Computed values

## titanium trialuminide (TiAl₃) (#139), osmium diffusion via vacancies, Os substituting for Al together with an Al vacancy as the initial state, whose lowest-energy solute-vacancy complex places Os on an Ti site
optB86b-vdW on r2SCAN geometries results
remark: the same calculation in r2SCAN missed its lab check
Ea for diffusion at constant cv: 0.86 eV

## hydroxyl-terminated α-Al₂O₃(0001) (15.3 μ-OH/nm²), band of the torsion of OH bonded to Hf (one mode per cell) at the reacting site before the step O-H* + O-Hf(OH)3* → (O)2Hf(OH)2* + H2O (earlier: HfCl4 binds at O-H and loses Cl as HCl, then H2O replaces the grafted group's Cl with OH, releasing HCl (three times)), A_cell = 1.4 nm²
r2SCAN+rVV10 results
remark: not checked against measurements; less sure, as it couples to atoms that were held
IIR per cell (E ⊥ surface): 26 km/mol

## diamond-cubic germanium (#227), arsenic-vacancy complex (As(Ge)–V(Ge)), at the measured lattice, charge -2, spin 1/2, about Cs symmetry, nucleus: Ge with 4 Ge at 2.46 to 2.51 Å, 4.45 Å from the atom with the most spin, mean of 2 alike
r2SCAN on HSE06 geometries results
remark: probably depends on the cell's size; sensitive to the k-mesh
N↑ − N↓ in the atom's Voronoi cell: 0.015 electrons

## a-InGaZnO₄ (cooling rate 3 K/ps), O atom (neighbours Zn at 1.89 Å (which has 5 O), Zn at 1.94 Å (4 O), Zn at 1.99 Å (5 O), Zn at 2.10 Å (5 O)), defect-free quenched configuration #5, spectral broadening 1 eV, measured ZnO peak used as the energy calibration standard
LAK with a full core hole on r2SCAN geometries results
remark: not checked against measurements; a learned potential made the glass
X-ray absorption cross-section σ at O K-edge peak 1 of 2: 1.23 Mb
X-ray absorption cross-section σ at the 2nd of 2 O K-edge peaks: 0.63 Mb

## Co occupying a Si site at the coincidence-site-lattice Σ5 (310)[001] symmetric tilt boundary in fluorite NiSi₂, solute coverage of one atom per 0.92 nm²
DFT (PBEsol) results
remark: not checked against measurements; a lower, rearranged form isn't counted; the fracture surfaces are metastable; the cut leaves faces that lie above the crystal's plain ones
Rice-Wang ΔW_sep per solute, most favorable free-surface site on either side of the fracture (< 0 embrittling): -0.03 eV

## amorphous phase of W₄₈N₁₂O₄₀, from a melt-quench simulation
DFT (PBEsol) results
remark: a learned potential made the glass
volumetric mass density: 12.2 g/cm^3

## wurtzite aluminum nitride (#186), chromium substituting for aluminum (Cr(Al)), charge +1, spin 1, about C3v symmetry, nucleus: Cr with 4 N at 1.86 to 1.89 Å, part of the defect and with the most spin
r2SCAN on HSE06 geometries results
N↑ − N↓ in the atom's Voronoi cell: 1.931 electrons

## Cl substituting for Co at the coincidence interface of Si-terminated CoSi2(111) with bcc Ta(110), on the Co site 0.4 Å from the interface, 1 solute atom per 1.22 nm², 5:8 surface cell match, 24.7° rotation, Ta strained by 0.5% and -1.5%
DFT (r2SCAN) results
remark: not checked against measurements; an idealized interface, with no sites tried inside the Ta; the solute relaxes over 1 Å off that site
E_seg vs. substitutional solute in bulk CoSi₂ (E_seg < 0: segregation favored): 0.32 eV

## the reactant complex of the gas-phase ligand exchange Hf(CH3)Cl3 + Al(CH3)3 → Hf(CH3)2Cl2 + Al(CH3)2Cl, singlet
ωB97X-D3(BJ) results
Hf–Cl separation for the bond that undergoes scission in the reaction: 2.36 Å
Hf-Cl Mayer bond order (bond broken by the reaction): 1.17
Al–C separation for the bond that undergoes scission in the reaction: 2.04 Å
Al-C Mayer bond order (bond broken by the reaction): 0.74
separation of the hafnium and carbon atoms between which the reaction forms a bond: 2.53 Å
Mayer bond order of the Hf–C bond formed in the reaction: 0.44

## CH₃O adsorbed on the Rh(211) surface with 1.7 preadsorbed Cp ligands per nm², lateral cell area: 1.78 nm²
r2SCAN+rVV10//rev-vdW-DF2 results
remark: the same calculation in rev-vdW-DF2 missed its lab check on clean surfaces; the search may have missed a lower arrangement of the layer; the slab's lower magnetic state isn't used
E_form (ref. CH₄(g), H₂O(g), H₂(g)): 0.42 eV

## (0001) surface of β-Si₃N₄ terminated by F (6.0 nm⁻²) and NH (6.0 nm⁻²), etch step (*N)2(*NH)SiF + HF(g) + HF(g) → (*N)(*NH)SiF2 + *NH + HF(g) (HF breaking the Si-N back bond (to *N), with a second HF as the proton's relay), 1.50 nm² slab model
HSE06-D3(BJ)//r2SCAN+rVV10 results
remark: not checked against measurements
ΔE_ads of the co-adsorbed reactant pair (negative if favorable): -0.63 eV

## a-InGaZnO (In:Ga:Zn = 1:2:1), Ga atom (bonded to 5 O at 1.88 to 2.02 Å), defect-free quenched configuration #8
LAK on r2SCAN geometries results
remark: such values missed their lab check; a learned potential made the glass
⁷¹Ga NMR quadrupolar coupling parameter C_Q: -15.2 MHz

## a-InGaZnO (In:Ga:Zn = 2:3:1), In atom (bonded to 5 O; to 6 O without the defect; 2.54 Å from the defect) at an O vacancy (charge +2; the missing O was bonded to 3 In and 1 Ga; nearest metals In at 2.4 Å, In at 2.4 Å, In at 2.5 Å, Ga at 2.6 Å and Ga at 2.6 Å)
LAK on r2SCAN geometries results
remark: such values missed their lab check, which had only other elements; a learned potential made the glass; includes a lasting rearrangement of the glass
¹¹⁵In nuclear quadrupole coupling constant (C_Q): 230 MHz

## Pd2In (Pnma), (010) top surface, current in that plane and perpendicular to [100], single crystal with fully diffuse surfaces
r2SCAN + a Boltzmann size-effect model results
remark: not checked against measurements; its bulk resistivity comes from a calculation that missed its lab check
295 K resistivity of a 5 nm-thick film: 11.8 micro-ohm cm
295 K resistivity of a 10 nm-thick film: 9.71 micro-ohm cm
295 K resistivity of a 20 nm-thick film: 8.52 micro-ohm cm

## SiO₂ (amorphous, surface OH: 4.1 nm⁻²), band of the Si-O stretch of OH bonded to Si (the higher in wavenumber of 2 such; 2 modes per cell) at the reacting site after the step O-H* + SiMe3(NC4H8) → O-SiMe2(NC4H8)* + CH4, A_cell = 1.5 nm²
rev-vdW-DF2 results
remark: such values missed their lab check in r2SCAN+rVV10; one small patch, and a learned potential made the glass; the product may have lower forms
intensity-weighted band center in the harmonic approximation: 974 cm⁻¹

## ordered Mg₀.₇₅Cd₀.₂₅Te (#215), iron substituting for cadmium (Fe(Cd)), ordered phase of the alloy
DD-RSH-CAM results
remark: spin-orbit coupling matters here, and is left out; less sure for a partly filled d or f shell; this method missed its lab check
(0/+1) thermodynamic transition level above the valence band edge: 0.23 eV
(0/+1) thermodynamic transition level below the conduction band edge: 3.12 eV

## an O vacancy with added N near the interface of orthorhombic Hf0.5Zr0.5O2(100) on amorphous Al2O3, 0.7 Å into the amorphous Al2O3 from interface 1
HISS results
remark: one site in one model; the defect moves or rebonds away from this site; includes a wider rearrangement of the stack; the same calculation in HSE06 missed its lab check
position of the +2/+1 level above the valence-band top of orthorhombic Hf₀.₅Zr₀.₅O₂: 2.51 eV
position of the +1/-1 level above the valence-band top of orthorhombic Hf₀.₅Zr₀.₅O₂: 3.31 eV

## amorphous SiOₓ with x = 1.75 (modelled as Si40O70), one HF molecule, at one cell's bottleneck, in a ring of 7 Si and 5 O atoms, centred 2 Å from the nearest atom of the undisturbed glass, closest contact H to O 1.42 Å
transition-state theory on r2SCAN+rVV10 results
remark: not checked against measurements; the glass is a bond-switching model; may hold only below about 10^3 Pa; uncertain by an order of magnitude or more; a real film may be far more permeable
log_10 of the 25 °C dilute-gas permeability through that cell, expressed in mol s⁻¹ m⁻¹ Pa⁻¹: -20.9

## single silver adatom on a bare GaAs(110) surface
transition-state theory on PBEsol with r2SCAN+rVV10's prefactor results
remark: the same calculation in r2SCAN+rVV10 missed its lab check on barriers
single-path hopping rate in the second most favorable direction at 25 °C: 0.016 s⁻¹
single-path hopping rate in the second most favorable direction at 100 °C: 9.8 s⁻¹
single-path hopping rate in the second most favorable direction at 250 °C: 15000 s⁻¹
single-path hopping rate in the second most favorable direction at 400 °C: 890000 s⁻¹

## amorphous oxide of Ga and Zn in the atomic ratio 1:1, Ga atom (bonded to 4 O at 1.80 to 1.86 Å), defect-free quenched configuration #5
r2SCAN with semicore states results
remark: such values missed their lab check; a learned potential made the glass
⁷¹Ga NMR quadrupolar coupling parameter C_Q: -10.3 MHz

## reaction Hdmap* → dmap* + H* on Al/Cu-terminated η2-CuAl(001) (axes b < c < a), Hdmap: 1-dimethylamino-2-propanol, dmap: 1-dimethylamino-2-propoxide
harmonic transition-state theory on r2SCAN+rVV10//rev-vdW-DF2 results
remark: the same calculation in rev-vdW-DF2 missed its lab check on barriers
log₁₀ of the forward rate constant kf (s⁻¹) at 200 °C: 9.8
log₁₀ of the forward rate constant kf (s⁻¹) at 300 °C: 10.3
log₁₀ of the forward rate constant kf (s⁻¹) at 400 °C: 10.7
log10 of the reverse rate coefficient in s⁻¹ per surface site at 300 °C, for unit coverages of the reacting species: 0.9
log₁₀ of the surface reaction probability per collision from the gas phase at 300 °C: 0.0

## HI* dissociation into H* and I* on F-covered Mo(110) (10.7 F atoms nm⁻²), lateral cell area: 1.12 nm²
optB88-vdW//rev-vdW-DF2 results
remark: the same calculation in rev-vdW-DF2 missed its lab check on clean surfaces' barriers; the layer has a lower arrangement that the search missed; the layer rearranges into a higher form than its reference, and a lower one may exist; the saddle is mainly another motion than the bond's breaking; the clean surface's value is doubtful; the top lies below the separated reactants or products
ETS(covered) − ETS(clean), both relative to the gas phase: 0.23 eV

## rutile titanium dioxide (#136), iridium substituting for titanium (Ir(Ti)), charge +1, spin 1, about D2h symmetry, nucleus: Ir with 6 O at 1.91 to 1.97 Å, part of the defect and with the most spin
hybrid DFT (HSE06) results
remark: transition-metal guests' couplings missed their lab check; the orbital term is left out, and may be large; the isotropic part lacks core polarization; in a test radical the isotropic part was over 25% off the all-electron value
anisotropic ¹⁹³Ir hyperfine constant b (A∥ = a + 2b): 10.5 MHz

## freestanding (1̄11)-oriented monoclinic Hf₀.₅Zr₀.₅O₂ (P21/c) thin film with a thickness of 5 cation layers, layered Hf/Zr ordering, 5 adsorbed H₂O per face, 44 Å² surface cell
r2SCAN+rVV10 results
remark: not checked against measurements; some molecules are loosely bound and turn easily; sensitive to the arrangement of H; the k-mesh can miss a band edge
electron affinity measured from the bulk EC to the lower of the two surface vacuum levels: 1.39 eV